Calculated properties

## dipotassium hexafluorotitanate(101̄0) surface (P3̄m1), 9.9 Å thick film
r2SCAN+D3(BJ)-ATM results
remark: doubtful: it includes the strain energy of another functional's geometry
surface energy σ: 0.3 J m⁻²

## ordered NaCl₀.₅Br₀.₅(112̄0) surface (R3̄m), 11.9 Å thick film
DFT-r2SCAN results
surface energy σ: 0.3 J m⁻²

## ordered K₀.₅Na₀.₅H(110) surface (P4/mmm), 10.3 Å thick film
rSCAN results
remark: doubtful: it includes the strain energy of another functional's geometry
surface energy σ: 0.1 J m⁻²

## LuCuS₂(112̄0) surface (P3m1), 3.8 Å thick film
DFT-PBEsol results
surface energy σ: 0.7 J m⁻²

## beta-trisilicon tetranitride(0001) surface, 7.3 Å thick film
PET-MAD-S 1.6 (machine-learned potential) results
surface energy σ: 3.0 J m⁻²
experiment: Si3N4 (phase not stated): mean surface energy = 1.8 J/m² (clean powder)

## CsCNS(100) surface (Pnma), 15.9 Å thick film
DFT (LDA) results
remark: doubtful: it includes the strain energy of another functional's geometry
surface energy σ: 0.2 J m⁻²

## MnVP₂(100) surface (Pmn2₁), 9.2 Å thick film
PET-OMat-S (machine-learned potential) results
surface energy σ: 1.9 J m⁻²

## Hf₅ZrN₆(100) surface (C2/m), 14.5 Å thick film
DFT-PBE results
surface energy σ: 2.7 J m⁻²

## ordered Hg₀.₅Zn₀.₅Se(112̄0) surface (P3m1), 6.2 Å thick film
DFT-PBE results
remark: doubtful: it includes the strain energy of another functional's geometry
surface energy σ: 0.2 J m⁻²

## TiCrC₂(112̄0) surface (R3̄m), 8.8 Å thick film
DFT-PBEsol results
surface energy σ: 3.1 J m⁻²

## t-hafnium(IV) oxide(101) surface, 11.9 Å thick film
DFT-r2SCAN results
remark: doubtful: it includes the strain energy of another functional's geometry
surface energy σ: 1.4 J m⁻²

## ordered Hg₀.₅Zn₀.₅S(112̄0) surface (P3m1), 3.9 Å thick film
PET-MAD-S 1.6 (machine-learned potential) results
surface energy σ: 0.3 J m⁻²

## Zr₂Ir(101) surface (I4/mcm), 8.5 Å thick film
DFT-r2SCAN results
surface energy σ: 1.9 J m⁻²

## RhNiAl₂(110) surface (P4/mmm), 4.1 Å thick film
SevenNet-l3i5 (machine-learned potential) results
surface energy σ: 1.5 J m⁻²

## Ta₅MoC₆(100) surface (C2/m), 4.7 Å thick film
PET-OMat-S (machine-learned potential) results
surface energy σ: 2.9 J m⁻²

## lead monosulfide(101̄0) surface (P6₃mc), 10.7 Å thick film
DFT (LDA) results
remark: doubtful: it includes the strain energy of another functional's geometry
surface energy σ: 0.4 J m⁻²

## Cd2SeTe (P3m1), (11-20) surface, 4.4 Å film
TPSS results
remark: doubtful: it includes the strain energy of another functional's geometry
surface energy σ: 0.2 J m⁻²

## elpasolite Cs₂KScCl₆(110) surface, 11.7 Å thick film
DFT (LDA) results
remark: doubtful: it includes the strain energy of another functional's geometry
surface energy σ: 0.2 J m⁻²

## ScCdInO₄(112̄0) surface (R3m), 7.0 Å thick film
MACE-MPA-0 (machine-learned potential) results
surface energy σ: 0.9 J m⁻²

## bcc Fe (Im-3m), (111) surface, 7.2 Å film
PET-OMat-S (machine-learned potential) results
surface energy σ: 2.8 J m⁻²
experiment: Fe (Im-3m): mean surface energy = 1.95 J/m² (in ultra high vacuum or helium)

## Fe₅Ni(010) surface (Cmmm), 5.9 Å thick film
SevenNet-0 (machine-learned potential) results
surface energy σ: 1.4 J m⁻²

## Pb₅Sb(101̄0) surface (R32), 5.2 Å thick film
DFT-PBEsol results
surface energy σ: 0.4 J m⁻²

## wurtzite indium monoantimonide(101̄0) surface, 12.1 Å thick film
DFT-PBE results
surface energy σ: 0.3 J m⁻²

## NbW2CrP2 (P4mm), (110) surface, 9.0 Å film
DFT-r2SCAN results
remark: doubtful
surface energy σ: 1.7 J m⁻²

## hexagonal caesium magnesium chloride(112̄0) surface, 14.9 Å thick film
AM05 results
remark: doubtful: it includes the strain energy of another functional's geometry
surface energy σ: 0.1 J m⁻²

## B1 columbium carbide(001) surface, 11.1 Å thick film
DFT (LDA) results
remark: doubtful: it includes the strain energy of another functional's geometry
surface energy σ: 1.9 J m⁻²
experiment: NbC (Fm-3m): mean surface energy = 2.35 J/m²

## ordered NiGe₀.₅Si₀.₅(010) surface (Pmn2₁), 5.3 Å thick film
PET-OMat-S (machine-learned potential) results
surface energy σ: 1.5 J m⁻²

## fluorite-type cobalt disilicide(110) surface (Fm3̄m), 5.6 Å thick film
PET-MAD-S 1.6 (machine-learned potential) results
surface energy σ: 1.8 J m⁻²

## w-boron nitride(101̄0) surface, 11.0 Å thick film
RPBE results
remark: doubtful: it includes the strain energy of another functional's geometry
surface energy σ: 2.0 J m⁻²

## NbTiO₄(100) surface (I4̄m2), 3.9 Å thick film
SevenNet-0 (machine-learned potential) results
surface energy σ: 0.6 J m⁻²

## Li₂MgZrO₄(100) surface (I4̄m2), 8.4 Å thick film
DFT-r2SCAN results
surface energy σ: 1.0 J m⁻²

## NbVN2 (P3m1), (11-20) surface, 9.3 Å film
PET-MAD-S 1.6 (machine-learned potential) results
surface energy σ: 1.6 J m⁻²